First-principles data

With MACE-MPA-0 (machine-learned potential), we obtain for Ru2FeSn (space group Fm-3m) a heat of formation of 0.00 eV per atom.

Calculations on the (010) face of costibite (cobalt antimony sulfide) (slab thickness = 9.7 Å) with GGA-PBE yield a surface energy γ of 1.22 J m-2.

Calculations on the neutral point defect V_P (next to 4 Al) in trigonal Al₃In₃P₂Sb₄ (space group P3m1) (36-atom host supercell, chemical potentials taken from the elemental phases) with SevenNet-l3i5 (machine-learned potential) yield a ΔE_f of 2.80 eV.

With GGA-PBE, we obtain for the neutral point defect Ag_Ta in rhombohedral AgTaO₃ (silver tantalate) (space group R-3c) (30-atom supercell) an avg. 1NN radial relaxation around the defect (+ outward, − inward) of 0.204 Å and a max. displacement of host atoms of 0.762 Å.